DFT results

## Ca2AgSn2(31-3) surface [C2/m]
r²SCAN results
specific surface energy: 0.8 J/m²

## Cu4HfTe4(101) surface [I-42m]
r2SCAN+rVV10 results
specific surface energy: 0.6 J/m²

## Na3SF [Pnma], (121) surface
r2SCAN+rVV10 results
remark: perhaps lowered by a distortion
specific surface energy: 0.5 J/m²

## La5Sn2Ge(100) surface [Pbam]
r2SCAN+rVV10 results
specific surface energy: 0.9 J/m²

## Bi3SbSe6(001) surface [P21/m]
r2SCAN+rVV10 results
specific surface energy: 0.3 J/m²

## Hg(C5H3N6)2·2H2O [P21/c], (10-1) surface
r2SCAN+rVV10 results
specific surface energy: 0.3 J/m²

## CaBe2Ge2-type LaPt2Ge2(113) surface
r2SCAN+rVV10 results
specific surface energy: 1.4 J/m²

## HoRh2Ge2(001) surface [I4/mmm]
r²SCAN results
specific surface energy: 1.3 J/m²

## Nb3Pd(111) surface [Pm-3n]
r²SCAN results
specific surface energy: 2.4 J/m²

## Nb8Rh [R-3], (2-1-13) surface
r²SCAN results
specific surface energy: 2.3 J/m²

## SrCu2SnSe4(213) surface [I-4]
r²SCAN results
remark: may be polar
specific surface energy: 0.3 J/m²

## Zr3N(20-21) surface [P6322]
r²SCAN results
specific surface energy: 2.1 J/m²

## BiTaO4(1-20) surface [P-1]
r2SCAN+rVV10 results
specific surface energy: 1.0 J/m²

## Mg4PdGa(111) surface [F-43m]
r²SCAN results
specific surface energy: 0.9 J/m²

## ScMnPt2(213) surface [I4/mmm]
r²SCAN results
specific surface energy: 1.6 J/m²

## cubic perovskite SrGeO3(110) surface
r²SCAN results
specific surface energy: 1.4 J/m²